First-principles data

full-Heusler Rh$_2$NiSn, $\mathrm{Fe_{Ni}}$, 1-in-8 replacement | r2SCAN meta-GGA | maximum local spin moment: 3.485 μ_B
monoclinic Ga$_3$AlP$_3$As (#6), $\mathrm{Hg_{Al}}$, 1-in-4 replacement | DFT-LDA | calculated width of the largest electronic gap close to E$_F$: 0.996 eV | calculated HOMO-LUMO energy gap ΔE$_{HL}$: 0.000 eV
cubic ScHfIrPd(110) (#216), 9.2 Å thin film | vdW-DF-C09 (remark: doubtful) | DOS within ~0.2 eV of E$_F$: 0.629 states/eV per atom
tetragonal NbPd$_5$Al (#123), neutral $\mathrm{Pd_{Al}}$, 28-atom host supercell, chemical potentials taken from the elemental phases | SevenNet-0 (machine-learned potential) | formation enthalpy: 2.86 eV
Ag2SnTe3 (Cmc21) | r2SCAN+D3(BJ) | calculated minimum direct band gap: 0.264 eV
Ga3Al3P4As2 (P3m1), neutral Ga vacancy (site 1 of 3), 48-atom cell | HSE06 hybrid DFT (remark: doubtful: the moment doesn't fit the electron count, so bands are partly filled on this k-mesh) | calculated width of the largest electronic gap close to E$_F$: 1.098 eV | calculated HOMO-LUMO energy gap ΔE$_{HL}$: 0.000 eV | net magnetic moment of the simulation cell (spin only): 1.5 μ_B | maximum local spin moment: 0.312 μ_B
cubic LuB$_{12}$(001) (#225), 7.4 Å thin film | DFT (PBEsol) | surface energy σ: 4.04 J/m^2
orthorhombic NaP(001) (#19), 5.0 Å thin film | HSE06 hybrid DFT | calculated electronic band gap: 1.79 eV